DFT results

Si(110):H with one H on every top-layer Si atom, after uptake of 2.4 HF per nm², removal of one surface atom as SiF2(g), 1.25 nm² cell / rev-vdW-DF2//r2SCAN+rVV10 (remark: not checked against measurements; a rebuilt layer, which a real surface needn't reach; an upper bound) / E_rem, lowest value among the sites found, any ligands sourced from the surface 1.63 eV
initially bare Cu(110), after adsorbing 8.4 Cl per nm², removal of one surface atom as Cu(g), 0.72 nm² cell / rev-vdW-DF2//r2SCAN+rVV10 (remark: not checked against measurements; an upper bound) / E_rem, lowest value among the sites found, any ligands sourced from the surface 3.69 eV
Si0.5Ge0.5(100)-(2×1), initially with one Cl on each dimer atom, in which 4.9 Cl per nm² have been swapped for F, removal of one surface atom as SiF4(g), 1.23 nm² cell / rev-vdW-DF2//r2SCAN+rVV10 (remark: not checked against measurements; a rebuilt layer, which a real surface needn't reach; an upper bound; one random arrangement of the alloy) / E_rem, lowest value among the sites found, any ligands sourced from the surface 1.36 eV